compound, system, method, remark, BE(C 1s) relative to E_vac of the surface prior to adsorption (single-line experimental calibration) [eV]
"hydroxylated w-ZnO(10-10), 3.0 OH_t + 3.0 OH_b + 3.0 H2O per nm²", "C atom (in C2H3O2; bonded to 3 H and C) of reacted acetic acid (split into C2H3O2 (on Zn) and H (on O)), coverage 0.75 × 10¹⁴ cm⁻²", HSE06 ΔSCF on r²SCAN+rVV10 geometries, other products may be lower, 290.26